DFT results

PBEsol gives Hg<sub>2</sub>Mg<sub>2</sub>Sr [I4/mmm] a lowest optical phonon at the zone centre (negative if imaginary) of 49.47 cm⁻¹.
PBEsol gives Al<sub>2</sub>Ag<sub>2</sub>Y [I4/mmm] a lowest optical phonon at the zone centre (negative if imaginary) of 86.91 cm⁻¹.
HISS predicts that potassium hexafluorobismuthate [R-3] has a lowest optical phonon at the zone centre (negative if imaginary) of 62.47 cm⁻¹.
PBEsol gives CrNiPd6 [P4/mmm] (remark: not the ground state; doubtful) a lowest optical phonon at the zone centre (negative if imaginary) of 59.46 cm⁻¹.
PET-OMat-S (machine-learned potential) gives TiPdGe [P-6m2] a lowest optical phonon at the zone centre (negative if imaginary) of 59.04 cm⁻¹.
PBEsol gives BaHOI [P6<sub>3</sub>mc] a lowest optical phonon at the zone centre (negative if imaginary) of 15.14 cm⁻¹, a mean electronic relative permittivity of 3.549, a long-wavelength refractive index (mean over directions) of 1.884 and a birefringence (extraordinary less ordinary index) of 0.021.
PBEsol gives AgScS<sub>2</sub> [P3m1] a lowest optical phonon at the zone centre (negative if imaginary) of 60.39 cm⁻¹, a mean electronic relative permittivity of 8.920 and a long-wavelength refractive index (mean over directions) of 2.987.
SG4 predicts that AlAg<sub>7</sub> [Fm-3m] has a lowest optical phonon at the zone centre (negative if imaginary) of 54.49 cm⁻¹.